First-principles data

When zinc telluride [F$\bar{4}$3m] (+0.8% isotropic strain within the (001) plane) is calculated with PBE+D3(BJ), the lowest optical-branch frequency at the BZ center (negative for an imaginary mode) is 192.1 cm⁻¹.
We ran PET-OMat-S (machine-learned potential) on InAl$_2$P$_2$As [P3m1] and found that its G$_H$ is 37.63 GPa, its VRH Young's modulus is 95.45 GPa, its single-crystal elastic constant C11 is 124.6 GPa, its single-crystal elastic constant C12 is 43.97 GPa, its single-crystal elastic constant C13 is 35.91 GPa and its single-crystal elastic constant C33 is 136.7 GPa.
We ran PBEsol on NiPtCu$_2$ [I4/mmm] and found that its formation energy is -0.06 eV atom⁻¹.
We ran r2SCAN0 on ScYN$_2$ [R3m] and found that its theoretical lowest direct band-gap energy E$_{dir}$ is 4.390 eV.